(NH2 + H)/Si(100)-(2×1) at one pair per dimer with all NH2 along the same edge of the row, reaction N-H* + AlCl3 → N-AlCl2* + HCl (first ligand exchange), 1.18 nm² cell
functional: r2SCAN+rVV10
length of the newly formed Al–N bond in the product: 1.81 Å